First-principles data

SiO₂ layer on the (001) surface of silicon, O atom (bonded to 2 Si at 1.63 Å with an angle of 144°; 3.1 Å from the defect's centre; 1.0 Å into the Si from the interface) at a Si dangling bond (backed by three Si, a model of the Pb1 centre) with B in place of the Si (charge -1; spin moment 1 μB; 1.0 Å into the Si from the interface) in a stack / PBEsol ΔSCF on HSE06 geometries (remark: atoms' shifts narrowly missed their lab check; one small model of the interface; the mean of any spin-split line) / core-level O 1s binding-energy shift (relative to the same atom without the defect) -0.71 eV